{"compound": "Er2Ta3Ir15", "space_group": "P4/mmm", "method": "r2SCAN meta-GGA", "atomic volume [Å³ per atom]": 15.3}
{"compound": "orthorhombic OsSb2(010) grown on orthorhombic ZnSiN2(100)", "method": "r2SCAN+rVV10", "work of separation [J/m²]": 1.51, "shortest nearest-neighbor distance across the interface [angstrom]": 2.07, "interface dipole Δ [eV]": 0.286}